DFT results

crystal, symmetry, system, functional, remark, volume per atom [Å³/atom]
MgZn4O5, R-3m, -, DFT (r2SCAN), -, 9.7
Cs2AgPCl6, P4/mmm, at 6 GPa, DFT-PBE, -, 24.3
orthorhombic Hf3Co4Ni2Si6, Fmmm, -, DFT-PBEsol, -, 13.0
orthorhombic W2Ta3, Fmmm, "ε_[100] = -2%, uniaxial", EAM (force field), -, 16.9
orthorhombic In3AuP4, Pmmm, -, PET-MAD-S 1.6 (machine-learned potential), -, 20.8
Sr2AlTaO6, P4/mmm, -0.75% biaxial strain in the (110) plane, PET-OMat-S (machine-learned potential), -, 12.2
NaNbSeS, P-6m2, -2.25% uniaxial strain along [0001], DFT (LDA), -, 17.8
orthorhombic Pb2TiVS6, Pmm2, ε_biax = -0.8% in the (001) plane, PET-OMat-S (machine-learned potential), doubtful: it relaxed to a cell whose proportions differ from the given one's by over 8%, 24.4